Computed values

compound & space group & case & theory & remark & result & experiment \\
\hline
fluorite-type CoSi$_2$ (111) surface & - & 6.1 Å thick & LDA & - & electron work function 5.32 eV & CoSi2 (Fm-3m): work function 4.4 eV \\
Al$_4$AsPSb$_2$ & Cm, monoclinic & - & PBE & doubtful & total (electronic + ionic) dielectric constant 12.7 & - \\
Ga3AsSbP & Cm & - & MACE-MPA-0+D3(BJ) (machine-learned potential) & - & cell volume per atom 23.8 A^3/atom & - \\
KLaHf2O6 & Imm2 & - & PBEsol & - & calculated minimum direct energy gap 3.896 eV & - \\
WGeSi & Cmcm & (100) surface, 9.2 Å film & PET-OMat-S (machine-learned potential) & - & surface formation energy 1.70 J/m^2 & - \\
Al6As2PSb3 & P31m & - & PBEsol & - & cell volume per atom 25.5 A^3/atom & - \\
ordered Cd$_{0.25}$Hg$_{0.75}$Te & P$\bar{4}$3m, cubic & neutral V$_{Hg}$, 32-atom cell, μ$_i$ = μ$_i$(pure element) & PBEsol & doubtful & defect formation enthalpy ΔH$_f$ 1.40 eV & - \\
In2AlSb2As & P3m1 & Cd substituting for In (next to 3 As and 1 Sb), 25% Cd & LDA & doubtful & total magnetization of the cell 0.000 μ_B; maximum site-projected spin moment 0.000 μ_B & - \\